Simulation summary

[r²SCAN+D3(BJ)-ATM] magnesium titanate, Ti_Mg× in a sheet, 30-atom supercell: total magnetic moment per cell = 2 Bohr magnetons, highest spin moment of any atom = 0.539 Bohr magnetons
[DFT-PBEsol] 1T-palladium ditelluride, Oᵢ×, 27-atom supercell: DOS near EF (about ±0.4 eV) = 0.437 states/eV per atom